{"formula": "*H₂O → *OH + *H on CH₃*-precovered Ru(0001), 6.9 CH₃* nm⁻²", "case": "periodic surface cell of 1.02 square nanometres", "xc": "harmonic transition-state theory on RPBE//rev-vdW-DF2", "300 °C reverse rate constant per site at unit coverages, log10(k/s⁻¹)": 7.3}
{"formula": "SiH₃CH₃ on Si-terminated CoSi₂(111) with 1.8 preadsorbed PF₃ per nm²", "case": "periodic surface cell of 1.12 square nanometres", "xc": "rev-vdW-DF2", "remark": "this method missed its lab check on clean surfaces", "chemisorption or physisorption energy (negative if bound) [eV]": -0.33, "change in E_ads with respect to the pristine surface (positive = less strongly bound) [eV]": -0.06}
{"formula": "Cl-covered Ge(001)-2×1", "case": "reaction GeH2(g) + Cl* → GeH2Cl* (insertion in a surface bond) at a surface Sn atom next to Ge, 2.56 nm² cell", "xc": "RPBE//r²SCAN+rVV10", "remark": "not checked against measurements", "adsorption energy before reaction (negative if bound) [eV]": -0.60, "reaction energy relative to the separated reactants [eV]": -1.70}
{"formula": "the transition state for diffusion of F into the Mo(111) surface", "case": "1.9 F atoms/nm², between its most stable site up to 2.15 Å deep and that 2.15 to 4.3 Å deep", "xc": "rev-vdW-DF2", "F height above the topmost atoms of the clean surface [Å]": -3.20, "shortest F–Mo distance [Å]": 1.99, "Bader charge of the fluorine atom [e]": -0.82}
{"formula": "tantalum nitride Ta₄N₃", "sg": "I4/mmm", "case": "Ge interstitial migration, vacancy-ordered rock-salt structure", "xc": "optB86b-vdW on r²SCAN geometries", "remark": "not checked against measurements; a lower path may be missing", "migration barrier within the (001) plane [eV]": 4.68, "upper bound on the migration barrier for three-dimensional diffusion [eV]": 5.76, "transition-state solution energy of Ge, highest saddle, vs. elemental bulk Ge [eV]": 8.86}
{"formula": "amorphous InGaZnO4 (cooled at 3 K/ps)", "case": "H atom (of a hydroxyl; nearest O at 1.002 and 1.65 Å; its O has Ga at 1.83 Å (which has 4 O), Zn at 1.97 Å (5 O)) at interstitial H (charge -1; as a hydroxyl; nearest metals Ga at 2.4 Å, Zn at 2.4 Å, In at 2.5 Å, In at 2.8 Å and Ga at 3.3 Å)", "xc": "LAK on r²SCAN geometries", "remark": "such values missed their lab check, which had only other elements; a learned potential made the glass; it may ionize in a larger cell; metals trap two of the electrons, and in HSE06 such forms are almost never as stable as charge +1; includes a lasting rearrangement of the glass", "²H C_Q [MHz]": 0.181, "EFG tensor asymmetry": 0.14}
{"formula": "cubic yttrium(III) oxide", "sg": "Ia-3", "case": "pair made of a Ca atom occupying an Y lattice site and a Zr atom occupying an Y lattice site, ground-state configuration in each charge state", "xc": "HSEsol", "remark": "the supercell may bias an open shell's anisotropy; not checked against measurements", "lowest diagonal component of the elastic dipole tensor in its principal axes, for charge state +1 and a Fermi level at the valence band edge (positive if it swells the crystal) [eV]": -6.2, "median eigenvalue of Pij for q = +1 and EF = Ev (positive = lattice expansion) [eV]": -3.2, "maximum eigenvalue of the elastic dipole tensor Pij for q = +1 and EF = E_VBM (positive = expansive) [eV]": -2.3}
{"formula": "amorphous In-Ga oxide (In:Ga = 1:2)", "case": "O atom (neighbours Ga at 1.88 Å (which has 4 O), Ga at 1.88 Å (5 O), In at 2.20 Å (5 O); 2.26 Å from the defect) at an O vacancy (charge +2; the missing O was bonded to 2 In and 2 Ga; nearest metals In at 2.0 Å, Ga at 2.3 Å, Ga at 2.4 Å, In at 2.5 Å and In at 3.5 Å)", "xc": "HSE06 on r²SCAN geometries", "remark": "such values missed their lab check; a learned potential made the glass", "¹⁷O quadrupole coupling constant (C_Q) [MHz]": 3.13, "EFG tensor asymmetry": 0.57}
{"formula": "BaF2(111)", "case": "ligand transfer F* + AlCl(CH3)2 → CH3* + AlFCl(CH3), which hands CH3 to a top Ba atom (originally bonded to 7 F), 1.48 nm² cell", "xc": "transition-state theory on ωB97M-V//r²SCAN+rVV10", "remark": "r2SCAN+rVV10 missed its lab check on barriers; a higher saddle may lie on the way; a lower path may exist; the products lie above the transition state", "log10 of the rate constant (s⁻¹) from the adsorbed state at 150 °C": -19.0, "log10 of the rate constant (s⁻¹) from the adsorbed state at 250 °C": -12.8, "log10 of the rate constant (s⁻¹) from the adsorbed state at 350 °C": -8.7}
{"formula": "Ga dangling bond back-bonded to three N atoms near the interface of SiO₂ on the polar faces of GaN", "case": "0.7 Å into the GaN from interface 1, the Ga face, (0001), of GaN against SiO2, total charge 0, reaction: Ga-Cl + H2O → Ga-OH + HCl", "xc": "DFT (r2SCAN)", "remark": "one path at one site in one model; only H's modes are counted, with one too many at the saddle; not checked against measurements", "zero-point energy correction to the forward activation energy, with hydrogen [eV]": -0.093, "ΔZPE of the forward barrier for D [eV]": -0.066, "zero-point vibrational energy correction to the reverse activation barrier, ordinary hydrogen (¹H) [eV]": -0.006, "zero-point energy correction to the reverse barrier for deuterium [eV]": -0.004, "zero-point energy correction to the reaction energy, with hydrogen [eV]": -0.087, "zero-point energy correction to the reaction energy, with deuterium [eV]": -0.062}
{"formula": "cubic gallium(III) arsenide", "case": "pair made of an O atom occupying an As lattice site and a vacancy on the As sublattice, total magnetic moment 1 μB for q = -1 and 0 μB for q = -2, metastable configuration at q = -1", "xc": "hybrid DFT (HSE06)", "remark": "one charge is never the lowest (negative U); the same atoms are lower as another defect; one vibration describes it poorly; such barriers missed their lab check, and real ones can be far lower", "classical activation energy for electron capture at charge -1, from the CC diagram [eV]": 0.04, "Eb (Marcus), electron capture, q = -1 [eV]": 0.01, "Marcus barrier for hole capture in charge state -2 [eV]": 0.21}
{"formula": "clean Ge(100)-p(2×2) with buckled dimers", "case": "band of the Ge-Cl stretch of Cl bonded to Ge (one mode per cell) at the reacting site after the step MoO2Cl2 → MoO2Cl* + Cl*, slab model with a cell area of 1.3 nm²", "xc": "r²SCAN+rVV10", "remark": "the product may have lower forms", "harmonic vibrational wavenumber ν̃ [cm-1]": 376}
{"formula": "the reaction SiH2I2* → SiH2I* + I* on Si-terminated tetragonal MoSi2(112) precovered with 2.4 (CH3)3CN per nm²", "case": "1.65 nm² cell", "xc": "RPBE//rev-vdW-DF2", "remark": "the clean surface's cell may differ in width", "coverage-induced shift of the transition-state energy from its clean-surface value, both relative to the gas phase [eV]": 1.37}
{"formula": "beta-carborundum", "case": "Mo atom occupying a Si lattice site, 3C polytype, charge 0, spin 1, about Td symmetry, nucleus: C with 3 Si at 1.87 Å and 1 Mo at 2.03 Å, 2.03 Å from the atom with the most spin, mean of 4 alike", "xc": "r²SCAN on HSE06 geometries", "spin density integrated over the atom's Voronoi cell [electrons]": 0.037}
{"formula": "amorphous indium gallium zinc oxide with an atomic ratio of In:Ga:Zn = 5:1:3", "case": "Ga atom (with a share of the trapped electrons; neighbours O at 1.88, 1.95 and 1.97 Å; nearest metal In at 2.64 Å; 4.63 Å from the defect) at interstitial H (charge -1; as a hydroxyl; nearest metals Zn at 2.6 Å, Zn at 2.6 Å, In at 2.6 Å, In at 2.6 Å and Ga at 2.7 Å)", "xc": "HSE06 ΔSCF on r²SCAN geometries", "remark": "not checked against measurements; a learned potential made the glass; metals trap two of the electrons, and in HSE06 such forms are almost never as stable as charge +1; includes a lasting rearrangement of the glass; without the cell's charged background, about 0.2 eV higher per unit of positive charge", "ΔBE(Ga 2p) relative to the Ga mean in the defect-free film [eV]": 0.02}
{"formula": "interstitial O near the interface of SiO2 on Si(111)", "case": "2.5 Å into the Si from interface 2, bonded to 2 Si at charge 0", "xc": "hybrid DFT (HSE06)", "remark": "one site in one model; shallow levels aren't counted", "charge state of lowest formation energy over the whole Si band gap [e]": 0.00}
{"formula": "wurtzite gallium(III) nitride", "sg": "P6₃mc", "case": "Nb atom occupying a Ga lattice site, charge 0, spin 1, about C3v symmetry, nucleus: Ga with 4 N at 1.93 to 1.96 Å, 3.32 Å from the atom with the most spin, mean of 3 alike", "xc": "hybrid DFT (HSE06)", "⁶⁹Ga quadrupole coupling constant [MHz]": -5.18, "asymmetry parameter of the electric-field-gradient (EFG) tensor": 0.41, "spin density integrated over the atom's Voronoi cell [electrons]": 0.013, "s-projected spin magnetization within the atom's PAW sphere [electrons]": 0.003, "p-orbital spin population in the atom's PAW sphere [electrons]": 0.005, "atomic d spin population ρd (PAW sphere) [electrons]": 0.002}
{"formula": "cleavage of Si₂Cl₆* into SiCl₂SiCl₃* and Cl* on the (111) face of Ni/Si-terminated NiSi predosed with 1.9 Me-amd per square nanometre", "case": "1.54 nm² cell, Me-amd: N,N'-dimethylacetamidinate", "xc": "harmonic transition-state theory on RPBE//rev-vdW-DF2", "remark": "the search may have missed a lower arrangement of the layer; may be too fast, as any rise to the separated fragments isn't counted; the reactant is unbound in this method, so this means little", "log10(kf/s⁻¹) at 200 °C": 3.5, "log10(kf/s⁻¹) at 300 °C": 5.1, "log10(kf/s⁻¹) at 400 °C": 6.2}
{"formula": "decomposition of surface-bound CHNH₂ to surface-bound NH₂ and CH on silicon-terminated Mo₅Si₃(110)", "xc": "r²SCAN+rVV10//rev-vdW-DF2", "remark": "not checked against measurements", "ΔrE for separately adsorbed species [eV]": -1.10}
{"formula": "wurtzite aluminium nitride", "case": "W atom occupying an Al lattice site, charge +1, spin 1, about C3v symmetry, nucleus: Al with 4 N at 1.86 to 1.92 Å, 2.96 Å from the atom with the most spin, mean of 3 alike", "xc": "DD-PBE0 on HSE06 geometries", "remark": "the isotropic part lacks core polarization", "isotropic hyperfine parameter a for ²⁷Al [MHz]": 18.0, "²⁷Al dipolar hyperfine coupling b (A∥ = a_iso + 2b) [MHz]": 0.86}
{"formula": "intermetallic Ru₂Al₃", "sg": "I4/mmm", "case": "P interstitial migration, 1 bar P2 atmosphere, fastest transport direction, lying in the (001) plane, ideal dilute solution assumed, compound formation excluded", "xc": "r²SCAN+rVV10 + harmonic transition-state theory on rescaled r²SCAN geometries and vibrations", "remark": "not checked against measurements", "base-10 logarithm of the permeability in atoms per meter per second at 100 °C": -20.6, "base-10 logarithm of the permeability in atoms per meter per second at 400 °C": -3.8, "base-10 logarithm of the permeability in atoms per meter per second at 800 °C": 4.1}
{"formula": "regular Si–Si bond with an extra H near the interface of SiO₂ on Si₀.₇₅Ge₀.₂₅(001) strained to the silicon lattice", "case": "located in Si₀.₇₅Ge₀.₂₅, interface 1 at a distance of 1.6 Å", "xc": "hybrid DFT (HSE06)", "remark": "one site in one model; not checked against measurements", "Eb,H (positive if bound) w.r.t. interstitial H 8.3 Å into Si₀.₇₅Ge₀.₂₅ at EF = EV(Si₀.₇₅Ge₀.₂₅) [eV]": 0.40, "Eb (positive = bound) vs. H_i at 8.3 Å depth in Si₀.₇₅Ge₀.₂₅, EF = (EV + EC)/2 of Si₀.₇₅Ge₀.₂₅ [eV]": 0.39}
{"formula": "amorphous indium gallium zinc oxide with an atomic ratio of In:Ga:Zn = 1:1:4", "case": "O atom (bonded to 1 In and 2 Ga at 1.83 to 2.18 Å), sample 6, generated by quenching, no defect introduced", "xc": "HSE06 on r²SCAN geometries", "remark": "such values missed their lab check; a learned potential made the glass", "¹⁷O quadrupole coupling constant (C_Q) [MHz]": 4.47}
{"formula": "amorphous In-Zn oxide (In:Zn = 1:3)", "case": "O atom (bonded to 1 In and 3 Zn; 3.54 Å from the defect) at an O vacancy holding one H (charge -1; as H on metal; the missing O was bonded to 1 In and 3 Zn; nearest metals In at 1.5 Å, Zn at 1.8 Å, Zn at 1.9 Å, Zn at 2.2 Å and In at 3.3 Å)", "xc": "DFT (r2SCAN)", "remark": "such values missed their lab check; a learned potential made the glass; it may ionize in a larger cell; metals trap two of the electrons, and in HSE06 such forms are almost never as stable as charge +1", "¹⁷O quadrupole coupling constant (C_Q) [MHz]": -1.46, "EFG tensor asymmetry": 0.48}